Calculated properties

Compound  Symmetry  Method  L*  CIE a*  CIELAB b*  C* value in CIELAB color space
Y4GeTe3  I4/mmm  r2SCAN+rVV10  62  0.00  -1  1
Pt6CaB4  P-3m1  r2SCAN meta-GGA  72  5  6  8
Al2CuTa3C  Fd-3m  r2SCAN meta-GGA  76  -4  7  8
Ir2Y7Se2  Imm2  r2SCAN meta-GGA  69  4  6  7
Ga2Co3Nb  P4/mmm  r2SCAN meta-GGA  76  -3  4  5
Ca2Cu4Ga3  Cmce  r2SCAN meta-GGA  87  0.00  7  7
In3RhMgLa  Pmma  r2SCAN meta-GGA  81  0.00  7  7
RhTi3C2  P6_3/mmc  r2SCAN meta-GGA  77  5  4  6
CrAg2O2  P-3m1  r2SCAN+U  56  17  14  21
AlZrY2N  P4/mmm  r2SCAN meta-GGA  79  -1  0.00  1
Rh2Mg5  Ibam  r2SCAN meta-GGA  85  -1  10  10
Ga3Rh4Ti  P4/mmm  r2SCAN meta-GGA  77  -4  0.00  4
MgPd3In3  R-3m  r2SCAN meta-GGA  79  0.00  6  6
PdRhSc2  Fm-3m  r2SCAN meta-GGA  73  4  22  22
Ga3Zn9La  C2/m  r2SCAN meta-GGA  90  0.00  2  2
Au3Ca2P  Pmm2  r2SCAN meta-GGA  67  2  -5  6
Zr3Ta  Pmmn  r2SCAN meta-GGA  78  3  0.00  3
Pt5PdY2  Pbam  r2SCAN meta-GGA  80  -4  -6  7
In4Sn2Bi  R-3m  r2SCAN meta-GGA  94  1  0.00  1
Mg2TiIr5Si2  P4/mbm  r2SCAN meta-GGA  77  -2  2  3
YPdAl11  C2/m  r2SCAN meta-GGA  90  1  0.00  1
Zn6Ga8Al  P-31m  r2SCAN meta-GGA  94  -1  0.00  1
Sn2Ru2Sc  Pmmn  r2SCAN meta-GGA  73  6  4  7
La2Cu4ZnGa3  P-4m2  r2SCAN meta-GGA  79  4  5  6